Simulation summary

Task: estimate the r²SCAN molecular dynamics result for one impact of a neutral 5 eV Cl atom on unsupported ML h-BN (normal incidence, on a line 0.71 Å from B and 0.73 Å from N, both at the top, slab at 0 K, depth measured down from the highest host atom, negative above it) (remark: one trajectory, not a mean).
Answer: projectile depth at 1.3 fs -3.43 angstrom, projectile depth at 13 fs -2.80 angstrom, projectile depth at 24.7 fs -2.17 angstrom, projectile depth at 40.2 fs -1.54 angstrom, projectile depth at 82.1 fs -1.73 angstrom and projectile depth at 124 fs -2.27 angstrom

Task: estimate the r²SCAN molecular dynamics result for one impact of a neutral 25 eV He atom on bare W(100) (incident along the normal, on a line that passes 1.18 Å from W at the top and 1.79 Å from W at the top, slab at 0 K, depths below the host's highest atom, negative above it) (remark: one trajectory, not a mean).
Answer: projectile depth at 212.7 fs -2.90 angstrom